First-principles data

| compound | symmetry | system | lab value | functional | remark | result |
|---|---|---|---|---|---|---|
| KAs (001) surface | P212121 | 11.5 Å slab | - | DFT-HSE06 | - | electron affinity 0.9 eV |
| Cs2AgAuCl6 | I4/mmm | (100) surface, 10.8 Å film | - | MACE-MPA-0 (machine-learned potential) | - | surface energy 0.1 J/m² |
| stannite-type Cu2ZnGeS4 | - | substitutional Bi on the Cu site, substitution level 1/10 | undoped Cu2ZnGeS4 (stannite, I-42m): band gap 2.25 eV (300 K, direct) | DFT-HSE06 | - | calculated widest gap near the Fermi level 1.206 eV; calculated gap between filled and empty levels 0.000 eV |
| Mg2NiGa8 | P4/mmm | neutral Ga vacancy (site 1 of 3), 33-atom cell, from the pure elements | - | DFT-PBEsol | - | formation energy 0.2 eV |
| Sr2MnAsO6 | I4/m | neutral Mn monovacancy, cell size N_atoms = 40 | - | WC | - | net spin moment of the cell 9 μB; largest spin moment on one atom 2.678 μB |
| Ca3ScAu4 | P4/mmm | substitutional Ga on the Au site (14-fold site), substitution level 1/16 | - | DFT-PBEsol | doubtful | substitution energy 0.7 eV |
| Ba4HfZrO8 | Cmmm | - | - | SevenNet-l3i5 (machine-learned potential) | - | transverse speed of sound in a polycrystal 3.024 km/s; elastic Debye temperature 387.0 K |
| CdSnBi2 | I-42d | neutral antisite Sn on the Cd sublattice, cell size N_atoms = 32 | - | DFT-r2SCAN | - | mean outward shift of the defect site's first shell of neighbours 0.071 Å; largest shift of a host atom 0.119 Å |
| LaYSbTe | R3m | neutral Te vacancy, 28-atom cell | - | DFT-r2SCAN | - | density of states within about 0.4 eV of the Fermi level 0.463 states/eV per atom |
| La2RuCo3 | P63/mmc | - | - | DFT-r2SCAN | - | bulk modulus 115 GPa |
| V2Mo3Cr4 | P-3m1 | (10-10) surface, 7.3 Å film | - | DFT-PBEsol | - | density of states within about 0.2 eV of the Fermi level 0.999 states/eV per atom |
| TiNb3Co8 | P3m1 | neutral Nb monovacancy (next to 12 Co and 4 Nb), cell size N_atoms = 36 | - | DFT-r2SCAN | doubtful | mean outward shift of the defect site's first shell of neighbours -0.048 Å; largest shift of a host atom 0.228 Å |
| LaPdSn (001) surface | Pnma | 15.8 Å slab | - | DFT-PBEsol | - | surface energy 1.3 J/m² |
| Co3Ag2Al3 | C2 | neutral antisite Al on the Ag sublattice (next to 2 Ag, 6 Al and 4 Co), cell size N_atoms = 32 | - | AM05 | - | density of states within about 0.4 eV of the Fermi level 0.960 states/eV per atom; spin polarisation near the Fermi level -53.18 %; net spin moment of the cell 11.18 μB; largest spin moment on one atom 1.248 μB |
| NaCuZrTe3 (100) surface | Pnma | 7.4 Å slab | - | DFT-r2SCAN | doubtful: the gap is so narrow that the bands may be crossed or inverted | calculated band gap 0.1 eV |
| Zr3Ir2RhGa3 (10-10) surface | P-62m | 12.4 Å slab | - | HISS | doubtful: it includes the strain energy of another functional's geometry | surface energy 2.4 J/m² |
| PtNi2Cu3 | P3m1 | - | - | DFT-PBEsol | - | volume 12 Å³ per atom |
| Zr6SnGeSi2 | Amm2 | - | - | DFT (LDA) | - | calculated band gap 0.0 eV |
| Ti2Co2Cu (101) surface | P4/mbm | 10.5 Å slab | - | vdW-DF-cx | doubtful: it includes the strain energy of another functional's geometry | surface energy 2.6 J/m² |
| Na4AlGaF10 | C2/m | - | - | DFT-r2SCAN | doubtful | hole mass (harmonic mean over directions) 3.800 m_e |
| CsVCl6 | F-43m | substitutional Mo on the vanadium site, substitution level 1/4 | - | DFT-r2SCAN | - | lattice constant a 10.19 Å; mean distance from the doped site to its 6 nearest neighbours 2.330 Å; change in volume per atom 0.088 % |
| Fe11Co | P-6m2 | substitutional Al on the Fe site (site 6 of 6), 9.09% Al doping | - | PBEsol+DMFT | - | largest lasting moment of a d shell in the paramagnet 1.731 μB; largest instantaneous moment of a d shell 2.403 μB |
| Na2RuF6 | P-31m | - | - | DFT-r2SCAN | doubtful: the run may have ended in a false, metastable or unconverged electronic or spin state | density of states within about 0.4 eV of the Fermi level 0.341 states/eV per atom |
| SnGeSe4 | P21/m | sheet, 2 layers | - | HSE03 | doubtful: this k-mesh is coarse for a metal | ionization potential 6.2 eV |